Simulation summary

Hf5ZrO6 [P-6] by HSE => E_form -2.68 eV/atom
Co1 Fe1 Nb10 [I4/mmm, tetragonal] by HSE => E_form 0.00 eV/atom
Co5 Ir1 [C2/m, monoclinic] by r²SCAN (remark: doubtful) => E_form 0.01 eV/atom
Ca2CuAuZn4Sn2 [Amm2] by HSE => E_form -0.33 eV/atom
Al1 Cu1 Ni1 Ta1 [F4̄3m, cubic] by DFT-LDA => E_form -0.29 eV/atom
Ag1 Al1 B4 [P6/mmm, hexagonal] by TM => E_form 0.11 eV/atom
Al1 K1 Si1 [P6̄m2, hexagonal] by DFT-LDA (remark: doubtful: it includes the strain energy of another functional's geometry) => E_form -0.05 eV/atom
Ag1 Al4 Cu2 Ir1 [Cmm2, orthorhombic] by HSE (remark: doubtful: it includes the strain energy of another functional's geometry) => E_form -0.35 eV/atom
Ir1 Pr1 Si1 [P4/nmm, tetragonal] by MS-B86bl (remark: doubtful: it includes the strain energy of another functional's geometry) => E_form -0.89 eV/atom
Ta4Nb7Mo [I4/mmm] by SevenNet-0 (machine-learned potential) => E_form -0.06 eV/atom
S2 Se2 Sn7 Te3 [C2/m, monoclinic] by GGA-PBEsol => E_form -0.37 eV/atom
Au1 N1 V1 Zr2 [P4/mmm, tetragonal] by r²SCAN => E_form -0.99 eV/atom
S1 Se1 Sn5 Te3 [Cm, monoclinic] by optB88-vdW (remark: doubtful: it includes the strain energy of another functional's geometry) => E_form -0.37 eV/atom
Cd1 S1 Se1 Zn1 [R3m, rhombohedral] by mBEEF (remark: doubtful: it includes the strain energy of another functional's geometry) => E_form -0.73 eV/atom
Al1 Br4 Hg1 Sn1 Tl1 [Cm, monoclinic] by HSE => E_form -0.63 eV/atom
Ni3 P4 Pd1 Ru4 [P4̄3m, cubic] by GGA-PBEsol => E_form -0.56 eV/atom
Cs1 F6 Fe1 [R3̄m, rhombohedral] by r²SCAN (remark: doubtful: two programs disagree under PBEsol) => E_form -2.40 eV/atom
Al1 Ca1 Ga2 Mg1 [I4̄m2, tetragonal] by DFT-LDA (remark: doubtful: it includes the strain energy of another functional's geometry) => E_form -0.40 eV/atom
Ag1 Au1 Rb2 Te2 [P6̄m2, hexagonal] by MACE-MPA-0 (machine-learned potential) => E_form -0.69 eV/atom
AuIrS2 [R-3m] by r2SCAN-L => E_form -0.42 eV/atom
Ca1 Ge1 Rh3 Si1 [P6̄m2, hexagonal] by PET-OMAD-S (machine-learned potential) => E_form -0.84 eV/atom
Rh8PdPt [P4/m] by r2SCAN+SOC => E_form 0.02 eV/atom
Hf1 Pt2 Se4 Te4 Zr1 [Cm, monoclinic] by vdW-DF2 => E_form -0.68 eV/atom
Mo1 Si6 Zr1 [P4/mmm, tetragonal] by GGA-PBEsol => E_form -0.08 eV/atom